Calculated properties

crystal, case, functional, remark, result
"OH-terminated disordered RuO₂ layer on Ru(0001) at 3.8 OH/nm², modelling native ruthenium oxide", "reaction AlMe2(OiPr) → C5H12AlO* + H* (by C-H scission; AlMe2(OiPr) = isopropoxodimethylaluminium), 1.57 nm² cell", r²SCAN+rVV10, not checked against measurements; a structure isn't fully relaxed; one patch of a glass that a learned potential made; other bonds change too; the reference surface relaxed to a lower form, energy of the adsorbed products relative to the separated reactants -2.60 eV
H/Ge(100)-(2×1) at one H per dimer atom, "reaction PCl3 → PCl2* + Cl*, 1.28 nm² cell", optB88-vdW//r²SCAN+rVV10, not checked against measurements; other bonds change too, energy of the adsorbed products relative to the separated reactants -0.52 eV
bare Ru(0001), "reaction C8H17S* → C8H17* + S* at a full inhibitor layer of 1-octanethiol (bound by OctSH → C8H17S* + ½ H2; 5.7 per nm²), 1.57 nm² cell", r²SCAN+rVV10, this method missed its lab check on layers' densities and losses; the products may lie far above their lowest places, reaction energy with products adsorbed 0.49 eV
bare TiN(100), "reaction MoCl5 → MoCl4* + Cl* at a full inhibitor layer of phenol (bound by phenol → C6H5O* + ½ H2; 5.6 per nm²), less one molecule per cell,, 1.78 nm² cell", r²SCAN+rVV10, not checked against measurements, energy of the adsorbed products relative to the separated reactants -3.22 eV
clean Co(0001), "reaction CoCp(CO)2 → Co(CO)2* + C5H5* (CoCp(CO)2 = dicarbonyl(cyclopentadienyl)cobalt) at a full inhibitor layer of acetylacetone (enol) (bound by Hacac → C5H7O2* + ½ H2; 2.7 per nm²), 1.47 nm² cell", r²SCAN+rVV10, "not checked against measurements; the inhibitors move aside, over an unknown barrier", energy of the adsorbed products relative to the separated reactants 0.76 eV
clean Mo(110), "reaction C5H15N2Si* → CH3* + C4H12N2Si* at a full inhibitor layer of tris(dimethylamino)(methyl)silane (bound by SiMe(NMe2)3 → SiC5H15N2* + C2H6N*; 1.3 per nm²), 1.54 nm² cell", rev-vdW-DF2//r²SCAN+rVV10, r2SCAN+rVV10 missed its lab check on layers' densities and losses; the products may lie far above their lowest places, reaction energy with products adsorbed 0.31 eV
clean C54-TiSi₂(001) surface, "reaction C4H10O3P* + H2 → BuPO3H2 + H* at a full inhibitor layer of butylphosphonic acid (bound by BuPO3H2 → PC4H10O3* + H*; 3.8 per nm²), 1.57 nm² cell", rev-vdW-DF2//r²SCAN+rVV10, r2SCAN+rVV10 missed its lab check on layers' densities and losses; the slab has a lower form, "energy of the adsorbed products relative to the separated reactants 0.62 eV; net reaction energy with reactants and products at infinite separation 3.48 eV; ΔE_rxn (separated reactants → separated products, surface annealed) 2.88 eV; by-product desorption energy 2.86 eV"
amorphous MoO₃ with 4.1 × 10¹⁴ OH/cm² (model of Mo native oxide), "reaction MoCl5 → MoCl4* + Cl* at a full inhibitor layer of butylphosphonic acid (bound by BuPO3H2 + OH* → PC4H10O3* + H2O; 3.4 per nm²), 1.46 nm² cell", optB88-vdW//r²SCAN+rVV10, "not checked against measurements; a product has no bond to the surface, and might desorb; a surface atom is drawn up, over an unknown barrier; may be too low, as electrons probably enter the slab's coarsely sampled conduction band; one patch of a glass that a learned potential made", energy of the adsorbed products relative to the separated reactants -1.76 eV